SnSeTe (space group P-3m1), biaxially strained by +3% in the (0001) plane; HSE06; calculated band-gap energy 0.00 eV
WAl (space group I4₁/amd); HSE06; calculated band-gap energy 0.00 eV
cubic zirconium mononitride, (111) biaxial strain, ε_∥ = -2.4%, ε_⊥ = 0; r2SCAN-L; calculated band-gap energy 0.00 eV [measured: unstrained ZrN (NaCl type, Fm-3m): band gap = 0 eV (a metal, no gap)]
ordered InSe₀.₅S₂.₅ (space group P1); M08-HX; calculated band-gap energy 4.22 eV